TPSS run on AlBN2 (R3m, No. 160) finished: theoretical band gap = 3.18 eV
r2SCAN run on ScTaV2Re2 (Imm2, No. 44), +3.38% [001]/[010] shear strain finished: theoretical band gap = 0.00 eV